Calculated properties

r2SCAN+rVV10 on rescaled r2SCAN geometries run on Ru (P6_3/mmc, no. 194), vacancy-trapped sulfur, S coordinated by 9 Ru, vacancy formation energy included, S referenced to gas-phase S2 (remark: not checked against measurements) finished: solution energy without ZPE correction = 1.12 eV, E_sol incl. r2SCAN ZPE = 1.13 eV
r²SCAN run on diffusion of the pair of substitutional Mn and a vacancy on Si sites along the (110) twin boundary in MnP-type NiSi (remark: not checked against measurements) finished: segregation energy relative to the same defect in bulk NiSi (negative = favourable) = -1.31 eV
r2SCAN+rVV10 on rescaled r2SCAN geometries run on V2N (P-31m), interstitial O, another low site, O takes a site of N and pushes that atom out, O next to 6 V and 1 N, host N displaced off the lattice sites, 0.17 Å from the nearest ideal N site (remark: not checked against measurements) finished: ZPE-uncorrected site energy measured from the r2SCAN-preferred oxygen site (coordination of 6 V and 2 N) = 0.14 eV
r2SCAN+rVV10 run on metal-ferroelectric-metal stack of (001)-oriented Pca2_1 HfO2 and Si-terminated WSi2(001) at zero bias, 8 cation planes thick, tetragonal WSi2 strained to fit the film, abrupt single-domain model, polarization counted from cubic fluorite, polarized from bottom to top, with one O moved from the film's outermost layer into the electrode at the top interface, one per 52 Å², neutral cell, planes counted from the interface that the polarization points away from (remark: not checked against measurements) finished: average Bader charge of the cations in cation plane 7 = 2.65 e, average Bader charge of the cations in cation plane 8 = 2.26 e
harmonic transition-state theory on optB88-vdW//rev-vdW-DF2 run on (CH3)2NNH2* → CH3N(CH2)NH2* + H* on Rh(111) precovered with 9.9 F/nm², slab area 1.01 × 10⁻¹⁴ cm² per cell (remark: the same calculation in rev-vdW-DF2 missed its lab check on clean surfaces' barriers; any barrier to entering the layer is left out; may be too fast, as any rise to the separated fragments isn't counted) finished: log10 of the reactive sticking probability at 300 °C, assuming no blocking by the layer = 0.0
RPBE run on lone Mn ad-atom on Ti(0001), unreacted adsorbed state (remark: the same calculation in r2SCAN+rVV10 missed its lab check; the slab's magnetism may be an artefact) finished: binding energy relative to the free atom (positive = bound) = 2.79 eV
harmonic transition-state theory on optB88-vdW//rev-vdW-DF2 run on decomposition of chemisorbed or physisorbed CCH2NH2 to surface-bound CCHNH2 and H on Co/Si-terminated CoSi2(110) (remark: the same calculation in rev-vdW-DF2 missed its lab check on barriers) finished: 200 °C forward rate constant, log10(k/s⁻¹) = 4.6, 300 °C forward rate constant, log10(k/s⁻¹) = 6.2, 400 °C forward rate constant, log10(k/s⁻¹) = 7.4, common logarithm of the rate constant of the back reaction in s⁻¹ per site, at 300 °C and unit coverages = 4.8
r²SCAN run on a Ge dangling bond (backed by two Si and one Ge) with added Cl near the interface of SiO2 on relaxed Si0.25Ge0.75(001), 0.9 Å into the Si0.25Ge0.75 from interface 1 (remark: one site in one model; the site was built around H, so may be tight; a lower structure may be missing; not checked against measurements) finished: energy change upon passivation, with atoms supplied by or released as Cl2 molecules and the Fermi energy at the center of the Si0.25Ge0.75 bandgap (negative when exothermic) = -2.05 eV, passivation energy ΔE_pass with HCl as precursor and 1/2 H2 as by-product (negative = exothermic), EF at midgap of Si0.25Ge0.75 = -1.08 eV
HSE06 run on monoclinic HfO2 (P21/c), Ti on Hf's site next to interstitial H, net spin 0 μB at charge -1 and 1 μB at charge -2, in a metastable form at charge -1 (remark: one charge is never the lowest (negative U); the pair isn't bound at some charges; such energies were too low in their lab check) finished: vertical emission energy for recombination of a conduction band electron with the defect in charge state -1 = 0.71 eV, E_opt (vertical), electron photoionization to the conduction band from charge -2 = 2.84 eV
ωB97M-V/SMD//B3LYP-D4 run on second transition state in the aqueous oxidation of the Si-H bond of SiH(GeH3)2-H (a cluster model of SiGe) by ClO⁻, 3 further explicit waters, etchant at 1 mol/L, multistep oxidation; at this point: H-O forms, Si-H breaks and O-Cl breaks finished: Si-H Wiberg bond order (bond to the leaving group) = 0.61, central Si atomic charge (IAO) = 0.60 e, partial charge on the leaving hydrogen from intrinsic atomic orbital analysis = -0.09 e
transition-state theory on r2SCAN+rVV10 with PBEsol's prefactor run on isolated Ru atom adsorbed at the B-type ledge of Hf(0001) (triangular microfacet geometry) (remark: this method missed its lab check on barriers; the adatom is metastable, as it's lower once it enters or rearranges the surface; the slab's magnetism may be an artefact) finished: on-terrace surface-diffusion hopping rate per path at 25 °C = 1.8e+09 s⁻¹, on-terrace surface-diffusion hopping rate per path at 100 °C = 8.2e+09 s⁻¹, on-terrace surface-diffusion hopping rate per path at 250 °C = 4.6e+10 s⁻¹, on-terrace surface-diffusion hopping rate per path at 400 °C = 1.2e+11 s⁻¹
LAK on r2SCAN geometries run on amorphous In-Ga oxide (In:Ga = 2:1), Ga atom (bonded to 4 O; to 5 O without the defect; 2.51 Å from the defect) at an O vacancy with one H 2.6 Å away (charge -1; as H on metal; the missing O was bonded to 3 In and 1 Ga; the metals nearest to the vacant site are In at 1.7 Å, Ga at 2.2 Å, In at 2.2 Å, Ga at 2.5 Å and Ga at 3.5 Å) (remark: such values missed their lab check; a learned potential made the glass; metals trap two of the electrons, and in HSE06 such forms are almost never as stable as charge +1) finished: ⁷¹Ga NMR quadrupolar coupling parameter C_Q = -25.1 MHz